Computed values

Calculations on ScZrZn2 (space group Amm2) with HSEsol yield a computed energy gap of 0.0 eV.

Calculations on rhombohedral In<sub>2</sub>Al<sub>2</sub>PBi<sub>3</sub> (space group R3m, No. 160) with DFT (PBEsol) yield a V/N of 32 Å³ per atom.

With DFT (LDA), we obtain for trigonal Pb<sub>3</sub>SrNb<sub>2</sub>O<sub>9</sub> (space group P-3m1, No. 164) a formation energy of -2.5 eV/atom.

Calculations on orthorhombic GaAlB<sub>2</sub>N<sub>4</sub> (space group Amm2, No. 38) with hybrid DFT (HSE06) yield a computed energy gap of 4.4 eV.

Calculations on Sr4OSe3 (space group Pmmm) with DFT (r2SCAN) yield a lowest zone-centre optic mode frequency (negative when imaginary) of -130.7 cm-1, a one-third of the trace of the high-frequency dielectric tensor of 4.571 and a directionally averaged long-wavelength refractive index of 2.138.

Calculations on Al4SiGe3P4 (space group Cm) with DFT (r2SCAN) yield a formation energy of -0.4 eV/atom.

With PET-OMat-S (machine-learned potential), we obtain for wolframite-type ZnMoO<sub>4</sub> (-4.5% isotropic strain within the (100) plane) an energy relative to the unstrained structure of 33.73 meV atom⁻¹ and a mean in-plane stress σ<sub>∥</sub> (positive = tensile) of -11.01 GPa.

Calculations on rhombohedral HfSeH<sub>2</sub> (space group R3m, No. 160) with vdW-DF-cx yield a conduction-band effective mass of 0.31 m₀.